Computed values

compound	system	method	remark	quadrupole coupling C_Q of ¹⁷O [MHz]	field-gradient asymmetry η
non-crystalline InGaZnO4 formed by cooling at 3 kelvin per picosecond	O atom (bonded to 3 Ga; 3.04 Å from the defect) at an O vacancy holding one H (charge +1; as H on metal; the missing O was bonded to 3 In; nearest metals In at 1.9 Å, In at 2.2 Å, In at 2.3 Å, Ga at 2.9 Å and Ga at 3.5 Å)	DFT (r2SCAN)	such values missed their lab check; a learned potential made the glass	5.32	0.55